{"formula": "bulk GaAs (F-43m) in which 1.56% of the arsenic sites are occupied by tellurium (impurity density 3.4×10²⁰ cm⁻³)", "case": "periodic neutral impurities, r2SCAN lattice of the undoped host, spin-orbit coupling neglected", "xc": "TASK on r²SCAN geometries", "remark": "not checked against measurements", "band velocity relative to the undoped band's (corrected for the array's band folding, at the Fermi surface)": 1, "spectral weight kept by the unfolded band (at the Fermi surface) [%]": 99, "share of the band on Te (at the Fermi surface) [%]": 1.0, "share of the band on the replaced atom before doping (at the Fermi surface) [%]": 0.6}
{"formula": "Si3Ge (P-4m2) doped with phosphorus to 1.5×10²¹ atoms/cm³ (occupying 12.5% of the Ge sites)", "case": "ordered alloy, periodically repeated neutral dopants, lattice constants fixed at the undoped r2SCAN values, no SOC", "xc": "TASK on r²SCAN geometries", "remark": "not checked against measurements", "band velocity relative to the undoped band's (corrected for the array's band folding, at the Fermi surface)": 0.98, "spectral weight kept by the unfolded band (at the Fermi surface) [%]": 94, "share of the band on P (at the Fermi surface) [%]": 8.1, "share of the band on the replaced atom before doping (at the Fermi surface) [%]": 4.5}
{"formula": "bulk InAs (F-43m) in which 1.56% of the arsenic sites are occupied by oxygen (impurity density 2.8×10²⁰ cm⁻³)", "case": "periodically repeated neutral impurity, at the pure host's r2SCAN+rVV10 lattice constants, SOC not included", "xc": "DFT (r2SCAN)", "remark": "not checked against measurements; its carriers are neither clearly free nor bound", "band velocity relative to the undoped band's (corrected for the array's band folding, conduction band, at the level that one electron per dopant would reach)": 0.72, "spectral weight kept by the unfolded band (conduction band, at the level that one electron per dopant would reach) [%]": 79, "share of the band on O (conduction band, at the level that one electron per dopant would reach) [%]": 1.2, "share of the band on the replaced atom before doping (conduction band, at the level that one electron per dopant would reach) [%]": 0.6}
{"formula": "Ti-doped InGaZnO4 (R3m, 6.25% of Ga sites, 7.7×10²⁰ cm⁻³)", "case": "host crystal with unmixed Ga and Zn layers at its undoped r2SCAN lattice constants, regularly spaced neutral dopants, without spin-orbit effects", "xc": "LAK on r²SCAN geometries", "remark": "not checked against measurements", "band velocity relative to the undoped band's (corrected for the array's band folding, at the Fermi surface)": 0.96, "spectral weight kept by the unfolded band (at the Fermi surface) [%]": 97, "share of the band on Ti (at the Fermi surface) [%]": 1.5, "share of the band on the replaced atom before doping (at the Fermi surface) [%]": 1.0}
{"formula": "heavily selenium-doped InP (F-43m, 1.2×10²¹ dopant atoms/cm³ on 6.25% of the phosphorus sites)", "case": "periodically repeated neutral impurity, at the pure host's r2SCAN+rVV10 lattice constants, SOC not included", "xc": "TASK on r²SCAN geometries", "remark": "not checked against measurements", "band velocity relative to the undoped band's (corrected for the array's band folding, at the Fermi surface)": 1.01, "spectral weight kept by the unfolded band (at the Fermi surface) [%]": 86, "share of the band on Se (at the Fermi surface) [%]": 4.8, "share of the band on the replaced atom before doping (at the Fermi surface) [%]": 2.9}
{"formula": "InAs (F-43m) with S on 3.12% of the As sites (5.6×10²⁰ cm⁻³)", "case": "periodic array of neutral dopants, at the undoped r2SCAN+rVV10 lattice, no spin-orbit coupling", "xc": "HSE06 on r²SCAN geometries", "remark": "not checked against measurements", "band velocity relative to the undoped band's (corrected for the array's band folding, at the Fermi surface)": 0.98, "spectral weight kept by the unfolded band (at the Fermi surface) [%]": 92, "share of the band on S (at the Fermi surface) [%]": 1.9, "share of the band on the replaced atom before doping (at the Fermi surface) [%]": 1.2}
{"formula": "rhombohedral InGaZnO4 (R3m) with Al substituting for 25% of the Ga (3.1×10²¹ dopants per cm³)", "case": "host crystal with unmixed Ga and Zn layers at its undoped r2SCAN lattice constants, regularly spaced neutral dopants, without spin-orbit effects", "xc": "LAK on r²SCAN geometries", "remark": "not checked against measurements", "band velocity relative to the undoped band's (corrected for the array's band folding, conduction band, at the level that one electron per dopant would reach)": 0.98, "spectral weight kept by the unfolded band (conduction band, at the level that one electron per dopant would reach) [%]": 98, "share of the band on Al (conduction band, at the level that one electron per dopant would reach) [%]": 1.4, "share of the band on the replaced atom before doping (conduction band, at the level that one electron per dopant would reach) [%]": 4.5}
{"formula": "bulk SiGe (F-43m) in which 3.12% of the germanium sites are occupied by carbon (impurity density 7.3×10²⁰ cm⁻³)", "case": "ordered alloy, periodically repeated neutral dopants, lattice constants fixed at the undoped r2SCAN values, no SOC", "xc": "DFT (r2SCAN)", "remark": "not checked against measurements", "band velocity relative to the undoped band's (corrected for the array's band folding, conduction band, at the level that one electron per dopant would reach)": 0.94, "spectral weight kept by the unfolded band (conduction band, at the level that one electron per dopant would reach) [%]": 78, "share of the band on C (conduction band, at the level that one electron per dopant would reach) [%]": 2.8, "share of the band on the replaced atom before doping (conduction band, at the level that one electron per dopant would reach) [%]": 1.6}
{"formula": "bulk ZnO (P63mc) in which tantalum occupies 2.78% of the zinc positions (impurity density 1.2×10²¹ cm⁻³)", "case": "periodically repeated neutral impurity with 3m point symmetry, at the pure host's r2SCAN lattice constants, SOC not included", "xc": "DFT (r2SCAN)", "remark": "not checked against measurements; its carriers are neither clearly free nor bound", "band velocity relative to the undoped band's (corrected for the array's band folding, conduction band, at the level that one electron per dopant would reach)": 0.81, "spectral weight kept by the unfolded band (conduction band, at the level that one electron per dopant would reach) [%]": 63, "share of the band on Ta (conduction band, at the level that one electron per dopant would reach) [%]": 2.5, "share of the band on the replaced atom before doping (conduction band, at the level that one electron per dopant would reach) [%]": 1.2}
{"formula": "β-Ga2O3 (C2/m) with substitutional Ge_Ga at a concentration of 3.2×10²¹ cm⁻³ (8.33% of Ga sites)", "case": "periodically repeated neutral dopants, site with 4 O neighbors and point symmetry m, r2SCAN lattice constants of the pristine host, no SOC", "xc": "DFT (r2SCAN)", "remark": "not checked against measurements; another form is close in energy, and other methods may prefer it", "band velocity relative to the undoped band's (corrected for the array's band folding, at the Fermi surface)": 1.04, "spectral weight kept by the unfolded band (at the Fermi surface) [%]": 82, "share of the band on Ge (at the Fermi surface) [%]": 14, "share of the band on the replaced atom before doping (at the Fermi surface) [%]": 3.6}
{"formula": "GaAs (F-43m) with Mg on 3.12% of the Ga sites (6.9×10²⁰ cm⁻³)", "case": "periodic array of neutral dopants, at the undoped r2SCAN lattice, no spin-orbit coupling", "xc": "LAK on r²SCAN geometries", "remark": "not checked against measurements", "band velocity relative to the undoped band's (corrected for the array's band folding, at the Fermi surface)": 0.96, "spectral weight kept by the unfolded band (at the Fermi surface) [%]": 95, "share of the band on Mg (at the Fermi surface) [%]": 0.6, "share of the band on the replaced atom before doping (at the Fermi surface) [%]": 0.9}
{"formula": "bulk ZnO (P63mc) in which niobium occupies 6.25% of the zinc positions (impurity density 2.6×10²¹ cm⁻³)", "case": "periodic neutral impurities, r2SCAN lattice of the undoped host, spin-orbit coupling neglected", "xc": "LAK on r²SCAN geometries", "remark": "not checked against measurements", "band velocity relative to the undoped band's (corrected for the array's band folding, at the Fermi surface)": 0.97, "spectral weight kept by the unfolded band (at the Fermi surface) [%]": 92, "share of the band on Nb (at the Fermi surface) [%]": 3.8, "share of the band on the replaced atom before doping (at the Fermi surface) [%]": 2.7}
{"formula": "4H-SiC (space group P6₃mc) in which In replaces 2.08% of the Si atoms (1.0×10²¹ cm⁻³)", "case": "ordered neutral h-site dopants, 4 C neighbors, undoped-host lattice (r2SCAN), site sym. 3m, w/o SOC", "xc": "LAK on r²SCAN geometries", "remark": "not checked against measurements; another form is close in energy, and other methods may prefer it; the mass is rough, as the band is strongly mixed", "band velocity relative to the undoped band's (corrected for the array's band folding, at the Fermi surface)": 0.71}
{"formula": "SiGe (F-43m) with Al on 1.56% of the Ge sites (3.7×10²⁰ cm⁻³)", "case": "ordered alloy, periodic array of neutral dopants, at the undoped r2SCAN lattice, no spin-orbit coupling", "xc": "LAK on r²SCAN geometries", "remark": "not checked against measurements", "band velocity relative to the undoped band's (corrected for the array's band folding, at the Fermi surface)": 0.97, "spectral weight kept by the unfolded band (at the Fermi surface) [%]": 94, "share of the band on Al (at the Fermi surface) [%]": 1.8, "share of the band on the replaced atom before doping (at the Fermi surface) [%]": 0.9}
{"formula": "tungsten-doped β-Ga2O3 (C2/m) at a doping level of 6.3×10²⁰ cm⁻³ (1.67% of the gallium sites)", "case": "periodically repeated neutral dopants, site with 6 O neighbors and point symmetry m, r2SCAN lattice constants of the pristine host, no SOC", "xc": "DFT (r2SCAN)", "remark": "not checked against measurements; dopant states pin the Fermi level, so the carrier count is an estimate", "band velocity relative to the undoped band's (corrected for the array's band folding, conduction band, at the level that 0.5 electrons per dopant would reach)": 0.95, "spectral weight kept by the unfolded band (conduction band, at the level that 0.5 electrons per dopant would reach) [%]": 92, "share of the band on W (conduction band, at the level that 0.5 electrons per dopant would reach) [%]": 4.9, "share of the band on the replaced atom before doping (conduction band, at the level that 0.5 electrons per dopant would reach) [%]": 0.9}
{"formula": "crystalline Si3Ge (P-4m2) with 7.5×10²⁰ cm⁻³ of As impurities at 2.08% Si-site occupancy", "case": "ordered alloy, periodic array of neutral dopants, site beside 2 Si and 2 Ge, at the undoped r2SCAN lattice, site symmetry mm2, no spin-orbit coupling", "xc": "DFT (r2SCAN)", "remark": "not checked against measurements; another form is close in energy, and other methods may prefer it", "band velocity relative to the undoped band's (corrected for the array's band folding, at the Fermi surface)": 0.98, "spectral weight kept by the unfolded band (at the Fermi surface) [%]": 91, "share of the band on As (at the Fermi surface) [%]": 5.0, "share of the band on the replaced atom before doping (at the Fermi surface) [%]": 1.5}
{"formula": "Hf-substituted In2O3 (Ia-3, 3.12% of In atoms replaced, dopant density 9.5×10²⁰ cm⁻³)", "case": "charge-neutral periodic doping, site bonded to 6 oxygen atoms, cell fixed to the undoped r2SCAN lattice, dopant site symmetry 2, no spin-orbit interaction", "xc": "DFT (r2SCAN)", "remark": "not checked against measurements; another form is close in energy, and other methods may prefer it", "band velocity relative to the undoped band's (corrected for the array's band folding, at the Fermi surface)": 0.98, "spectral weight kept by the unfolded band (at the Fermi surface) [%]": 98, "share of the band on Hf (at the Fermi surface) [%]": 0.5, "share of the band on the replaced atom before doping (at the Fermi surface) [%]": 1.7}
{"formula": "crystalline germanium (Fd-3m) with 6.8×10²⁰ cm⁻³ of silicon impurities occupying 1.56% of the lattice sites", "case": "neutral dopants in a periodic supercell, undoped r2SCAN lattice parameters, without SOC, CBM taken at L", "xc": "TASK on r²SCAN geometries", "remark": "not checked against measurements", "band velocity relative to the undoped band's (corrected for the array's band folding, conduction band, at the level that one electron per dopant would reach)": 0.99, "spectral weight kept by the unfolded band (conduction band, at the level that one electron per dopant would reach) [%]": 99, "share of the band on Si (conduction band, at the level that one electron per dopant would reach) [%]": 1.1, "share of the band on the replaced atom before doping (conduction band, at the level that one electron per dopant would reach) [%]": 1.6}
{"formula": "heavily tellurium-doped InP (F-43m, 1.2×10²¹ dopant atoms/cm³ on 6.25% of the phosphorus sites)", "case": "periodically repeated neutral impurity, at the pure host's r2SCAN+rVV10 lattice constants, SOC not included", "xc": "DFT (r2SCAN)", "remark": "not checked against measurements", "band velocity relative to the undoped band's (corrected for the array's band folding, at the Fermi surface)": 1.01, "spectral weight kept by the unfolded band (at the Fermi surface) [%]": 88, "share of the band on Te (at the Fermi surface) [%]": 1.6, "share of the band on the replaced atom before doping (at the Fermi surface) [%]": 2.6}
{"formula": "crystalline Si3Ge (P-4m2) with 7.5×10²⁰ cm⁻³ of C impurities at 2.08% Si-site occupancy", "case": "ordered alloy, periodic array of neutral dopants, site beside 4 Si, at the undoped r2SCAN lattice, site symmetry -42m, no spin-orbit coupling", "xc": "LAK on r²SCAN geometries", "remark": "not checked against measurements; another form is close in energy, and other methods may prefer it", "band velocity relative to the undoped band's (corrected for the array's band folding, conduction band, at the level that one electron per dopant would reach)": 0.95, "spectral weight kept by the unfolded band (conduction band, at the level that one electron per dopant would reach) [%]": 91, "share of the band on C (conduction band, at the level that one electron per dopant would reach) [%]": 2.1, "share of the band on the replaced atom before doping (conduction band, at the level that one electron per dopant would reach) [%]": 1.6}
{"formula": "bulk ZnO (P63mc) in which selenium occupies 2.78% of the oxygen positions (impurity density 1.2×10²¹ cm⁻³)", "case": "periodic neutral impurities, r2SCAN lattice of the undoped host, spin-orbit coupling neglected", "xc": "HSE06 on r²SCAN geometries", "remark": "not checked against measurements", "band velocity relative to the undoped band's (corrected for the array's band folding, conduction band, at the level that one electron per dopant would reach)": 1.01, "spectral weight kept by the unfolded band (conduction band, at the level that one electron per dopant would reach) [%]": 95, "share of the band on Se (conduction band, at the level that one electron per dopant would reach) [%]": 1.9, "share of the band on the replaced atom before doping (conduction band, at the level that one electron per dopant would reach) [%]": 1.5}
{"formula": "InGaZnO4 (R3m) with Al on 25% of the In sites (3.1×10²¹ cm⁻³)", "case": "crystal with Ga and Zn in separate layers, periodic array of neutral dopants, at the undoped r2SCAN lattice, no spin-orbit coupling", "xc": "LAK on r²SCAN geometries", "remark": "not checked against measurements", "band velocity relative to the undoped band's (corrected for the array's band folding, conduction band, at the level that one electron per dopant would reach)": 0.96, "spectral weight kept by the unfolded band (conduction band, at the level that one electron per dopant would reach) [%]": 95, "share of the band on Al (conduction band, at the level that one electron per dopant would reach) [%]": 1.3, "share of the band on the replaced atom before doping (conduction band, at the level that one electron per dopant would reach) [%]": 5.9}
{"formula": "bulk GaAs (F-43m) in which 3.12% of the arsenic sites are occupied by carbon (impurity density 6.9×10²⁰ cm⁻³)", "case": "periodic neutral impurities, r2SCAN lattice of the undoped host, spin-orbit coupling neglected", "xc": "DFT (r2SCAN)", "remark": "not checked against measurements", "band velocity relative to the undoped band's (corrected for the array's band folding, at the Fermi surface)": 0.97, "spectral weight kept by the unfolded band (at the Fermi surface) [%]": 96, "share of the band on C (at the Fermi surface) [%]": 1.4, "share of the band on the replaced atom before doping (at the Fermi surface) [%]": 2.3}
{"formula": "bulk InP (F-43m) in which 3.12% of the phosphorus sites are occupied by silicon (impurity density 6.1×10²⁰ cm⁻³)", "case": "periodically repeated neutral impurity, at the pure host's r2SCAN+rVV10 lattice constants, SOC not included", "xc": "HSE06 on r²SCAN geometries", "remark": "not checked against measurements", "band velocity relative to the undoped band's (corrected for the array's band folding, at the Fermi surface)": 1, "spectral weight kept by the unfolded band (at the Fermi surface) [%]": 77, "share of the band on Si (at the Fermi surface) [%]": 7.6, "share of the band on the replaced atom before doping (at the Fermi surface) [%]": 2.3}